| compound | case | functional | remark | activation energy relative to the separately adsorbed reactants [eV] |
|---|---|---|---|---|
| reaction Ru(C2H5)Cp(CO)2* + O* → Ru(CH3CH)Cp(CO)2* + OH* on Ru(0001) precovered with 7.5 O per nm² | 1.59 nm² cell | optB88-vdW//rev-vdW-DF2 | the same calculation in rev-vdW-DF2 missed its lab check on clean surfaces' barriers; an adsorbed state may be short-lived | 1.21 |